DFT results

According to DFT-PBEsol, ScNbO4 (P21) has a shear modulus (Hill average) of 92.75 GPa, a Young's modulus (Hill average) of 240.7 GPa, a Poisson's ratio (Hill average) of 0.297, a longitudinal speed of sound in a polycrystal of 7.872 km/s and a transverse speed of sound in a polycrystal of 4.227 km/s.
According to SevenNet-l3i5 (machine-learned potential), zinc metastannate (R32) has a shear modulus (Hill average) of 48.50 GPa, a Young's modulus (Hill average) of 131.4 GPa, an elastic constant C11 of 241.4 GPa, an elastic constant C12 of 136.3 GPa, an elastic constant C13 of 95.26 GPa and an elastic constant C33 of 227.9 GPa.
According to SevenNet-l3i5 (machine-learned potential), W3NbGe2Si6 (C2/m) has a shear modulus (Hill average) of 91.38 GPa, a Young's modulus (Hill average) of 238.6 GPa, a Poisson's ratio (Hill average) of 0.306, a longitudinal speed of sound in a polycrystal of 5.962 km/s, a transverse speed of sound in a polycrystal of 3.154 km/s and an elastic Debye temperature of 431.1 K.
According to DFT-r2SCAN, vacancy-ordered double perovskite cesium hexachlorotitanate has a shear modulus (Hill average) of 6.46 GPa, a Young's modulus (Hill average) of 16.48 GPa, an elastic constant C11 of 18.69 GPa, an elastic constant C12 of 9.01 GPa and an elastic constant C44 of 7.83 GPa.
According to PET-OMat-S (machine-learned potential), Ni5Te8 (C2/m) has a shear modulus (Hill average) of 30.17 GPa and a Young's modulus (Hill average) of 78.24 GPa.
At the SevenNet-l3i5 (machine-learned potential) level, Ga4Sb3Bi (P-4m2) shows a shear modulus (Hill average) of 16.03 GPa, a Young's modulus (Hill average) of 39.44 GPa, an elastic constant C11 of 46.03 GPa, an elastic constant C12 of 9.21 GPa, an elastic constant C13 of 16.94 GPa and an elastic constant C33 of 41.42 GPa.
According to PET-OMat-S (machine-learned potential), InGa2P3 (P6_3mc) has a shear modulus (Hill average) of 39.55 GPa, a Young's modulus (Hill average) of 99.19 GPa, an elastic constant C11 of 120.2 GPa, an elastic constant C12 of 43.74 GPa, an elastic constant C13 of 31.70 GPa and an elastic constant C33 of 151.0 GPa.
At the DFT-r2SCAN level, cubic germanium selenide shows a shear modulus (Hill average) of 49.67 GPa, a Young's modulus (Hill average) of 118.3 GPa, an elastic constant C11 of 176.8 GPa, an elastic constant C12 of 7.32 GPa and an elastic constant C44 of 34.21 GPa.
At the SevenNet-l3i5 (machine-learned potential) level, Pb2NbZrO6 (P4/mmm) shows a shear modulus (Hill average) of 57.91 GPa, a Young's modulus (Hill average) of 154.2 GPa, an elastic constant C11 of 226.5 GPa, an elastic constant C12 of 146.0 GPa, an elastic constant C13 of 86.04 GPa and an elastic constant C33 of 280.1 GPa.
At the PET-OMAD-S (machine-learned potential) level, VTaSi4 (Amm2) shows a shear modulus (Hill average) of 69.95 GPa and a Young's modulus (Hill average) of 183.5 GPa.
According to PET-MAD-S 1.6 (machine-learned potential), PtMoS4 (Imma) has a shear modulus (Hill average) of 26.42 GPa, a Young's modulus (Hill average) of 68.52 GPa, a Poisson's ratio (Hill average) of 0.297, a longitudinal speed of sound in a polycrystal of 3.923 km/s, a transverse speed of sound in a polycrystal of 2.109 km/s and an elastic Debye temperature of 260.3 K.
According to MACE-MPA-0 (machine-learned potential), FeCo3 (P-3m1) (P-3m1 order with 25% unlike pairs) has a shear modulus (Hill average) of 48.78 GPa, a Young's modulus (Hill average) of 132.0 GPa, a highest zone-centre vibration of the computed cell of 234.2 cm⁻¹ and an energy relative to the P-6m2 order of 6.473 meV/atom.